First-principles data

* Cu₂O(100) model of the Cu native oxide, with 5.6 bridging OH sites per nm², reaction O-H* + Hf(MeCp)2Me(OMe) → O-Hf(MeCp)2(OMe)* + CH4 (Hf(MeCp)2Me(OMe) = methoxo(methyl)bis(methylcyclopentadienyl)hafnium), slab cell with a surface area of 1.43 nm²: optB88-vdW//r2SCAN+rVV10 (remark: not checked against measurements) reaction energy (from the separated reactants to the adsorbed products) -2.62 eV, reaction energy (from the separated reactants to the separated products) -2.35 eV, desorption energy of the gaseous product 0.27 eV